Calculated properties

crystal	case	method	remark	result
HF on the chlorinated (-111) surface of monoclinic HfO2, carrying 2.3 terminal and 6.9 bridging Cl per nm²	coverage 0.76 per nm², reacted: split into F (on Hf) and H (on Cl), 1 F-H bond opened	RPBE-D3//r2SCAN+rVV10	not checked against measurements; other products may be lower	energy change on reactive adsorption of the gas-phase molecule (negative if exothermic) -0.63 eV
bare Mo(110)	reaction MoO2Cl2 → MoO2Cl* + Cl* at a full inhibitor layer of acetylacetone (enol) (bound by Hacac → C5H7O2* + ½ H2; 3.3 per nm²), less one molecule per cell,, 1.54 nm² cell	optB88-vdW//r2SCAN+rVV10	not checked against measurements; its electronic state is in doubt	energy change of reaction from isolated reactants to adsorbed products -2.39 eV
Si(100)-(2×1), with one OH and one H on each dimer, and every OH on the same side of the row	C atom (in C8H25N4Zr; bonded to 3 H and N; one of 8 alike) of reacted Zr(NMe2)4 (turned into C8H25N4Zr (with H from the slab, on O)), coverage 0.85 per nm²	HSE06 ΔSCF on r2SCAN+rVV10 geometries	not checked against measurements; other products may be lower	C 1s core-level shift relative to C bonded to 3 H and N in gas-phase Zr(NMe2)4 -0.82 eV
restructured a-SiO2 with OH groups after adsorption of 4.1 HF molecules per nm²	1.45 nm^2 surface supercell	r2SCAN+rVV10	a rebuilt layer, which a real surface needn't reach; one patch of a glass that a learned potential made	avg. Bader partial charge, added H on 1 O 0.65 e; ⟨d(H–O)⟩ for added H bonded to 1 O 0.985 Å
β-Si3N4(0001) with 6.0 surface NH2 and 6.0 surface NH species per square nanometre	reaction N-Hf(NMe2)3* + N2H4 → N-Hf(NMe2)2(NHNH2)* + HNMe2 (co-reactant's ligand exchange; following N-H* + Hf(NMe2)4 → N-Hf(NMe2)3* + HNMe2; the grafted Hf is bonded to one NH and one NH2 of the surface), periodic surface cell, 1.50 nm²	transition-state theory on ωB97M-V//r2SCAN+rVV10	r2SCAN+rVV10 missed its lab check on barriers; a higher saddle may lie on the way	log10 of the rate constant in s⁻¹ from the adsorbed state at 100 °C -2.4; log10 of the rate constant in s⁻¹ from the adsorbed state at 200 °C 0.8; log10 of the rate constant in s⁻¹ from the adsorbed state at 300 °C 2.9; log10 of the rate constant in s⁻¹ from the adsorbed state at 400 °C 4.5
InGaZnO4 (amorphous, quench rate = 3 K/ps)	O atom (bonded to 3 Ga and 1 Zn; 3.68 Å from the defect) at interstitial H (charge +1; as a hydroxyl; nearest metals Ga at 2.3 Å, Ga at 2.4 Å, In at 2.6 Å, Ga at 3.0 Å and Ga at 3.0 Å)	DFT (r2SCAN)	not checked against measurements; a learned potential made the glass; without the cell's charged background, about 0.2 eV higher per unit of positive charge; with the core hole its sign may differ	initial-state O 1s core-level binding energy shift relative to the O average in the defect-free film 0.65 eV; ΔE_B(O 1s, initial state) with respect to the same site in the defect-free cell 0.09 eV
amorphous ternary oxide containing indium and gallium in a mole ratio of 3 to 1	Ga atom (neighbours O at 1.80, 1.87 and 1.87 Å; nearest metal In at 3.04 Å; 1.69 Å from the defect) with the most spin in its sphere at an O vacancy (charge +1; the missing O was bonded to 1 In and 2 Ga; nearest metals Ga at 1.7 Å, In at 2.1 Å, Ga at 2.4 Å, Ga at 2.7 Å and Ga at 3.5 Å)	LAK on r2SCAN geometries	a learned potential made the glass; this form is never the stable one in HSE06	s-like net spin within the atom's PAW radius 0.066 electrons; p contribution to the atom's net spin in its projector augmented-wave (PAW) sphere 0.085 electrons; d-projected spin population within the atomic PAW sphere 0.010 electrons
clean (100) surface of TiN	reaction AlHMe2 → C2H6Al* + H* (by C-H scission, with the H going to the surface's N; AlHMe2 = hydridodimethylaluminium), simulation cell cross-section 1.16 nm²	optB88-vdW//r2SCAN+rVV10	not checked against measurements	energy change of reaction from isolated reactants to adsorbed products -0.85 eV